[HSE] germanium-I, substitutional bismuth complexed with substitutional phosphorus (Bi_Ge–P_Ge), ground-state structure at each charge state q (remark: the pair may not be bound): change in defect formation energy at -1.5% volumetric strain under hydrostatic deformation, charge state +2, Fermi level at the VBM = 102 meV, change in defect formation energy at +1.5% volumetric strain under hydrostatic deformation, charge state +2, Fermi level at the VBM = -98 meV, formation energy relative to the unstrained crystal at -2% biaxial strain in the (001) plane, most stable orientation, defect charge +2, Fermi energy at the valence band edge = 372 meV, formation energy relative to the unstrained crystal at +2% biaxial strain in the (001) plane, most stable orientation, defect charge +2, Fermi energy at the valence band edge = 178 meV, formation enthalpy change of the defect in charge state +2 with uniaxial loading along [110] to -1% strain, preferred orientation, Fermi energy at the valence-band edge = 178 meV, formation enthalpy change of the defect in charge state +2 with uniaxial loading along [110] to +1% strain, preferred orientation, Fermi energy at the valence-band edge = 44 meV
[ωB97M-V/C-PCM//B3LYP-D4] the aqueous cleavage of the Ge-Ge bond of GeH(OH)2-GeH3 (a cluster model of germanium) by HF with H3O⁺, 3 further explicit waters, etchant at 1 mol/L, its parts already together, associative path (remark: this method missed its lab check; the change with temperature is unreliable; ωB97M-V's barriers for Ge and SiGe are far above those from measured etch rates): log10 of the Eyring rate constant per bond (s⁻¹) at 80 °C and 1 M preassociated etchant = -14.9
[GGA-PBEsol] α-cristobalite SiO₂(101) with a single-silanol density of 4.9 nm⁻², band of the Si-O stretch of OH bonded to Si (mixed with the bend of OH bonded to Si; motion of the slab's own bonds; the lower in wavenumber of 2 such; one mode per cell) at the reacting site after the step Zr-O-H* + HfCl4 → Zr-O-HfCl3* + HCl (earlier: ZrCl4 binds at O-H and loses Cl as HCl, then H2O replaces the grafted group's Cl with OH, releasing HCl (three times)), 1.6 nm² surface cell (remark: not checked against measurements; the product may have lower forms): infrared intensity per cell for polarization perpendicular to the surface = 53 km/mol
[r²SCAN] In₂O₃ in the amorphous state, In atom (with a share of the trapped electrons; neighbours O at 2.12, 2.17 and 2.19 Å; nearest metal In at 3.19 Å; 2.94 Å from the defect) at interstitial H (charge -1; as a hydroxyl; nearest metals In at 2.6 Å, In at 2.7 Å, In at 2.7 Å, In at 2.9 Å and In at 3.5 Å) (remark: not checked against measurements; a learned potential made the glass; it may ionize in a larger cell; metals trap two of the electrons, and in HSE06 such forms are almost never as stable as charge +1; includes a lasting rearrangement of the glass; without the cell's charged background, about 0.2 eV higher per unit of positive charge; with the core hole its sign may differ): In 1s binding energy shift without final-state effects, relative to the In average in the defect-free film = 0.39 eV, initial-state chemical shift of the In 1s XPS binding energy from the same atom's defect-free value = 0.05 eV
[RPBE] Si dangling-bond defect backed by Ge, O and Si, one each, near the interface of HfO₂/SiO₂ on Si₀.₅Ge₀.₅(001) strained to Si, 0.4 Å into the Si0.5Ge0.5 from interface 4, the lower (001) face of Si0.5Ge0.5 against SiO2, total charge 0, reaction: Si-H + H2O → Si-OH + H2 (remark: one path at one site in one model; the products have a lower arrangement; not checked against measurements): Ea,rev = 1.30 eV, reaction energy ΔEr (EFS − EIS) = 0.93 eV
[r2SCAN+rVV10 on rev-vdW-DF2 geometries] clean tungsten (110) surface, ordered monolayer of the carboxylic acid C12H22O2 (R-COOH → RCOO* + ½ H2, R = undec-10-enyl) (remark: not checked against measurements; a small difference, which magnifies errors; at one density or more, a carboxylate has bent over, and binds through its carbon too): reaction energy ΔEr per molecule inserted into the monolayer (from 3.54 to 4.04 molecules/nm², negative if downhill) = -2.4 eV, reaction energy ΔEr per molecule inserted into the monolayer (from 4.04 to 4.72 molecules/nm², negative if downhill) = -3.5 eV
[DFT-LDA] yttrium and molybdenum co-doped o-HfO₂ (Pbcn), dopant contents 6.25% Y and 3.12% Mo of cation sites, cell and ions relaxed to zero stress, single Hf₂₉Y₂MoO₆₄ SQS cell (remark: not checked against measurements): relative energy with respect to the ferroelectric Pca2_1 phase = 119.9 meV per formula unit
[RPBE//rev-vdW-DF2] atomic chlorine on the silicon-terminated (112) face of tetragonal WSi₂ precovered with oxygen at 14.5 atoms/nm², supercell area of 1.24 nm² (remark: the same calculation in rev-vdW-DF2 missed its lab check on clean surfaces; the surface itself rearranges; the layer rearranges into a higher form than its reference, and a lower one may exist; the layer has a lower arrangement that the search missed; may include a further rebuilding of the surface): adsorbate binding energy (negative = attractive) = -3.43 eV, coverage-induced change in adsorption energy from the clean surface (positive if weaker) = 0.06 eV
[GGA-PBEsol] amorphous Al2O3 with 7.2 OH per nm², band of the bend of OH bonded to two Al (the 2nd highest in wavenumber of 3 such; one mode per cell) at the reacting site before the step O-H* + HfCl4 → O-HfCl3* + HCl, 1.1 nm² cell (remark: such values missed their lab check in r2SCAN+rVV10; one small patch, and a learned potential made the glass; other bonds also changed, which the equation doesn't show): harmonic normal-mode frequency = 986 cm-1
[HSE] B on Si's site with added H near the interface of SiO2 on the polar faces of 4H-SiC, 3.7 Å into the 4H-SiC from interface 1, the Si face, (0001), of 4H-SiC against SiO2 (remark: one site in one model; not checked against measurements): E_bind of H (isolated-atom reference, positive = stable against loss of the atom), same charge 0 with and without the atom = 3.99 eV, E_bind of H (isolated-atom reference, positive = stable against loss of the atom), same charge -1 with and without the atom = 0.84 eV, energy required to remove the bound H as a free atom when the Fermi level lies at the 4H-SiC valence band maximum (VBM) = 3.99 eV, H binding energy Eb (free-atom reference, positive if bound, EF at 4H-SiC midgap) = 2.79 eV, energy cost of removing the bound H as a free atom with EF at the conduction band edge of 4H-SiC = 1.22 eV
[r²SCAN] amorphous In-Ga oxide (In:Ga = 1:1), O atom (neighbours Ga at 1.85 Å (which has 4 O), Ga at 1.88 Å (5 O), In at 2.00 Å (5 O); 2.44 Å from the defect) at interstitial H (charge -1; as H on metal; nearest metals Ga at 1.8 Å, In at 2.1 Å, In at 2.3 Å, In at 3.0 Å and Ga at 3.3 Å) (remark: such values missed their lab check; a learned potential made the glass; usually not the lowest form at this charge): ¹⁷O quadrupolar coupling constant C_Q = 4.86 MHz, η (EFG) = 0.25
[LAK on r2SCAN geometries] amorphous oxide of In and Zn in the atomic ratio 5:1, O atom (bonded to 4 In; 3.59 Å from the defect) at an O vacancy (charge +2; the missing O was bonded to 3 In; nearest metals In at 2.1 Å, In at 2.1 Å, In at 2.7 Å, Zn at 3.0 Å and In at 3.8 Å) (remark: such values missed their lab check; a learned potential made the glass): ¹⁷O quadrupolar coupling constant C_Q = -1.86 MHz
[HSE06 on r2SCAN geometries] excess Ir atom in non-crystalline MgAl₂O₄, charge state 0, averaged over cells (remark: not checked against measurements; a learned potential made the glass; a lower path may be missing): barrier to diffuse 10 Å from its lowest-energy site = 2.53 eV
[LAK with a full core hole on r2SCAN geometries] a-In–Ga–Zn–O with cation ratio In:Ga:Zn = 3:1:2, O atom (neighbours Zn at 1.98 Å (which has 4 O), Zn at 2.04 Å (4 O), In at 2.18 Å (5 O), In at 2.26 Å (5 O); 2.41 Å from the defect) at an O vacancy (charge +2; the missing O was bonded to 2 In and 1 Zn; nearest metals Zn at 2.2 Å, In at 2.6 Å, In at 2.6 Å, Zn at 2.9 Å and In at 3.1 Å), broadened by 1 eV, energy scale aligned to the experimental peak of ZnO (remark: such values missed their lab check; a learned potential made the glass): onset energy of the oxygen K-edge NEXAFS spectrum at the 0.25 Mb level = 531.85 eV, centre of gravity of the oxygen K-edge X-ray absorption spectrum over 528–548 eV = 538.14 eV, O K-edge XANES peak energy (peak 1 of 2) = 534.7 eV, O K-edge absorption peak energy (2nd of 2 peaks) = 546.9 eV
[DD-r2SCAN] monoclinic HfO2 in P21/c, Sc on Hf's site next to Si on Hf's site, in its lowest form at each charge (remark: not checked against measurements): charge-state -1 relaxation volume, Fermi level pinned to the valence band edge = 2.4 Å³, ΔV_rel (q = -1, EF = EC) = 1.1 Å³, dΔE_f/dε for (001) in-plane biaxial strain (positive in tension), q = -1, εF = 0 at the VBM = 62 meV/%, dE_f/dε (uniaxial stress ∥ [100], tensile ε > 0, q = -1, EF = E_VBM) = -102 meV/%
[LC-ωPBE-D3(BJ)/SMD//B3LYP-D4] the aqueous reaction H2O + Si(OH)3(SbH2) → Si(OH)4 + SbH3, undissociated molecules at 1 mol/L in pure water, no explicit solvent (remark: checked against only a few measurements): reaction free energy at 25 °C = -88.8 kJ/mol
[r²SCAN] ZB gallium monoarsenide, copper substitutional on gallium complexed with a sulfur substitutional on arsenic (Cu_Ga–S_As), q = -1 (remark: such values missed their lab check; one k-point can split like atoms by about 0.3 eV): As 3d ΔBE (initial state, defective minus perfect crystal, 3-atom average at 3.0 Å from the defect center) = -0.70 eV, As 3d ΔBE (initial state, defective minus perfect crystal, 3-atom average at 5.0 Å from the defect center) = -0.08 eV
[HSE06 ΔSCF on r2SCAN+rVV10 geometries] Si(100)-(2×1), with one H on each dimer atom, O atom (bonded to 2 Si of the surface) of reacted MoOCl4 (split into Cl4Mo (on H) and O (on Si)), coverage 0.85 per nm² (remark: its lab check passed, but had no case like this; other products may be lower): BE(O 1s) relative to E_vac of the surface prior to adsorption (single-line experimental calibration) = 535.98 eV
[RPBE on r2SCAN geometries] Ni3Si in Pm-3m, Os migration by the interstitial mechanism (remark: not checked against measurements; a lower path may be missing): migration barrier within the (010) plane = 0.98 eV, migration energy for three-dimensional diffusion = 1.27 eV, solution energy at the highest saddle point, relative to bulk Os = 5.25 eV
[r²SCAN] cubic AlN (aluminium nitride) in No. 216, tensile axis ∥ [100], all other σij = 0 (remark: past the first instability in r2SCAN): transverse strain along [010] at 37.5% tensile strain = -4.1 %, transverse strain along [010] at 40% tensile strain = -3.9 %, transverse strain along [010] at 42.5% tensile strain = -3.8 %, transverse strain along [010] at 45% tensile strain = -3.6 %, transverse strain along [010] at 47.5% tensile strain = -3.4 %, transverse strain along [010] at 50% tensile strain = -3.3 %
[HSE06-D3(BJ)//r2SCAN+rVV10] β-Si₃N₄(0001) functionalized with 6.0 NH₂ and 6.0 NH per square nanometer, reaction N-H* + GeH4 → N-GeH3* + H2 (first ligand exchange), cell area 1.50 nm²: lowest unoccupied eigenvalue of the final-state slab (E_vac = 0, any gas-phase product removed) = -0.81 eV
[r²SCAN] Mo in Im-3m, ordered alloy with Ga on 1 of 16 Mo sites, neutral Mo15Ga cell of symmetry Pm-3m (remark: good to about 1 Å³): misfit volume per Ga solute atom with respect to the pure host = -1.2 Å³
[r²SCAN] amorphous oxide of In and Ga in the atomic ratio 1:2, 13 non-hydroxyl O atoms (those within 4 Å of the defect) at interstitial H (charge -1; as a hydroxyl; nearest metals Ga at 2.3 Å, Ga at 2.5 Å, Ga at 2.5 Å, Ga at 2.6 Å and In at 3.0 Å) (remark: not checked against measurements; a learned potential made the glass; metals trap two of the electrons, and in HSE06 such forms are almost never as stable as charge +1; includes a lasting rearrangement of the glass; without the cell's charged background, about 0.2 eV higher per unit of positive charge): average initial-state O 1s core-level binding energy shift relative to the same atoms in the defect-free structure = -0.04 eV
[r2SCAN+rVV10] Na-substituted wurtzite ZnO, 8.33% on cation sites, with 4.17% of O sites vacant to compensate, cell and ions relaxed to zero stress, single Zn₄₄Na₄O₄₆ SQS cell: effective coordination number around Zn = 3.9, mean bond length at Zn sites = 1.960 Å, effective coordination number around Na = 3.4, mean bond length at Na sites = 2.195 Å, effective coordination number around O = 3.9, mean bond length at O sites = 1.968 Å
[transition-state theory on RPBE with r2SCAN+rVV10's prefactor] isolated Pt adatom at the A-type step (square microfacet) of Ag(111) (remark: the same calculation in r2SCAN+rVV10 missed its lab check on barriers; the adatom is metastable, as it's lower once it enters or rearranges the surface): adatom jump rate per path on the terrace at 25 °C = 4.9e+10 s⁻¹
[harmonic transition-state theory on rev-vdW-DF2] reaction HCOOH* → HCO* + OH* on Ru(0001) precovered with 1.3 dmpd per nm², 1.59 nm² cell, dmpd: 2,4-dimethylpentadienyl (remark: this method missed its lab check on clean surfaces' barriers; any barrier to entering the layer is left out): log10(reaction probability per collision from the gas) at 300 °C, site blocking by the layer ignored = -0.1
[TASK] V_O with added N near the a-HfO₂/a-InGa₃Zn₂O₈ interface, 1.4 angstroms inside the InGa₃Zn₂O₈ (amorphous) from interface 1 (remark: one site in one model; the glass itself may hold the carrier; the defect moves or rebonds away from this site; a nearby site is lower; a lower state of another sort isn't counted; includes a wider rearrangement of the stack; an unsure charge correction; the same calculation in HSE06 missed its lab check): Fermi level above the amorphous InGa₃Zn₂O₈ VBM at which charge states +3 and +1 have equal formation energy = 1.75 eV
[r2SCAN+rVV10] Na-doped polar orthorhombic HfO₂ (Pca2₁) with Na on 6.25% of cation sites and charge-compensating vacancies on 4.69% of O sites, stress-free, one Hf₃₀Na₂O₆₁ SQS, most favourable unconstrained ferroelectric reversal path identified in a cell of 32 f.u.: VTS per cation = 33.38 Å³, calculated energy band gap (at the transition state) = 4.56 eV
[optB88-vdW//rev-vdW-DF2] RuAl(110), Al/Ru-terminated: cyclo[C(CH₂CH₂)CHCHCHCH]* → cyclo[C(CHCH₂)CHCHCHCH]* + H* (remark: the same calculation in rev-vdW-DF2 missed its lab check): barrier height from the adsorbed reactant to the transition state = 0.32 eV
[r2SCAN with HSE06 band edges] cubic ordered Mg₀.₁₂₅Zn₀.₈₇₅Se in No. 216, tungsten in an interstitial position (Wᵢ), ordered alloy, under the most favorable growth conditions for the defect, Δμ_W = 0 eV relative to the elemental phase (remark: a lower state may be missing; an unsure finite-size correction; not checked against measurements): energy of formation for net charge +5 with the electron chemical potential at the VBM = 2.49 eV, energy of formation for net charge +4 with the electron chemical potential at the VBM = 1.86 eV, energy of formation for net charge +3 with the electron chemical potential at the VBM = 1.78 eV
[PBE0-D3(BJ)/SMD//B3LYP-D4 with no outer waters] the aqueous equilibrium [TiO(OH)4]²⁻ + C2H5NO2 ⇌ [TiO(C2H3NO2)(OH)2]²⁻ + 2 H2O, ligand, in any protonation state: acetohydroxamate (remark: not checked against measurements, and ωB97M-V/SMD's mean absolute error on binding constants is 9.3 log units): base-10 logarithm of the equilibrium constant at 25 °C = 9.0
[r2SCAN on HSE06 geometries] monoclinic zirconium(IV) oxide, chlorine substitutional on oxygen complexed with a niobium substitutional on zirconium (Cl_O–Nb_Zr), charge -1, spin 1/2, on the O site with 3 Zr at a mean 2.09 Å, about C1 symmetry, nucleus: Zr with 7 O at 2.06 to 2.30 Å, 3.4 Å from the atom with the most spin (remark: hardly checked against measurements for such a metal; the isotropic part lacks core polarization; in a test radical the isotropic part was over 25% off the all-electron value): axial hyperfine parameter b of ⁹¹Zr (defined by A∥ = a + 2b) = 0.52 MHz